First-principles data

We ran rev-vdW-DF2//r2SCAN+rVV10 on the removal of one surface atom as InCl3(g) on hydroxylated bixbyite In2O3(111), with 3.4 bridging OH per nm², after replacing 2.3 OH per nm² by Cl (1.78 nm² cell) (remark: not checked against measurements; an upper bound) and found that its lowest-energy removal cost among the sites examined, any ligands taken off the surface is 7.54 eV.